Calculated properties

With PBE, we obtain for monoclinic MoZrO5 (#6) a harmonic average of the effective mass of holes over crystal directions of 1.970 m_e.
With PBE, we obtain for AlNbO4 (P-4m2) (at 12 GPa) (remark: doubtful) a harmonic average of the effective mass of holes over crystal directions of 1.144 m_e.